Simulation summary

1. InAl3P2Sb2 (space group R3m, No. 160), (0001) biaxial strain, ε∥ = +1.5%, ε⊥ = 0: PET-OMat-S (machine-learned potential) lowest q = 0 optical phonon frequency ν_opt (minus sign if imaginary) 42.63 1/cm
2. Cd3ZnSe4 (cadmium zinc selenide) (space group I-42m, No. 121): LDA lowest q = 0 optical phonon frequency ν_opt (minus sign if imaginary) 45.54 1/cm
3. SOBr2 (space group P21/m): rVV10 lowest q = 0 optical phonon frequency ν_opt (minus sign if imaginary) 34.17 1/cm
4. Ba2MgAgAu4Zn4 (space group C2/m, No. 12): PET-OMat-S (machine-learned potential) lowest q = 0 optical phonon frequency ν_opt (minus sign if imaginary) 37.97 1/cm
5. rhombohedral KNbO3, (11-20) biaxial strain, ε = -1%: PBEsol lowest q = 0 optical phonon frequency ν_opt (minus sign if imaginary) 139.5 1/cm, relative permittivity εr (electronic contribution, averaged over directions) 5.640, long-wavelength refractive index n∞ averaged over polarisation directions 2.375; vs measured: unstrained KNbO3 (Amm2): electronic permittivity 4.5 (single crystal, at 1060 nm, square of refractive index at 1.06 um), refractive index 2.33 (at 633 nm)
6. HfCoZn (space group Cmcm), +1.5% uniaxial strain along [100]: PBEsol lowest q = 0 optical phonon frequency ν_opt (minus sign if imaginary) 116.8 1/cm
7. AgSO4 (space group P-1), +3% biaxial strain in the (010) plane, other dimensions held: r2SCAN lowest q = 0 optical phonon frequency ν_opt (minus sign if imaginary) 59.64 1/cm
8. RbMgN3O6 (space group R3, No. 146): r2SCAN lowest q = 0 optical phonon frequency ν_opt (minus sign if imaginary) 81.59 1/cm, relative permittivity εr (electronic contribution, averaged over directions) 2.651, long-wavelength refractive index n∞ averaged over polarisation directions 1.628, Δn (ne − no) -0.025